First-principles data

compound  case  theory  remark  ν̃_harm [cm⁻¹]
hydroxylated α-cristobalite SiO₂(101) (single silanols, 4.9 OH/nm²)  band of the C-O stretch of CO bonded to Ru (the higher in wavenumber of 2 such; one mode per cell) at the reacting site before the step O-Ru(C5H5)(CO)2* + H2O → O-Ru(OH)(CO)2* + CpH (earlier: RuCpEt(CO)2 binds at O-H and loses Et as C2H6), 1.6 nm² cell  DFT (PBEsol)  such values missed their lab check in r2SCAN+rVV10  2063